DFT results

| Crystal | Symmetry | System | Functional | Remark | Refractive index n | Birefringence | experiment |
|---|---|---|---|---|---|---|---|
| cubic lithium iodide | Fm3̄m, #225 | structure relaxed with r2SCAN+rVV10 | r2SCAN+rVV10 with independent particles and r2SCAN+rVV10's gap, at long wavelengths | - | 2.05 | 0.000 | refractive index 1.955 (at 589 nm, 298 K) |
| kyawthuite (BiSbO4) | C2/c | - | DFT (LDA) | of the electrons alone, at long wavelengths | 2.36 | 0.110 | - |
| orthorhombic bismuth zinc oxyborate | Pba2, #32 | - | RPBE | of the electrons alone, at long wavelengths | 2.12 | 0.0890 | - |
| ceria (CeO2) | Fm-3m | - | PBE0 | of the electrons alone, at long wavelengths | 2.38 | 0.000 | refractive index 2.1 (fluorite, visible) |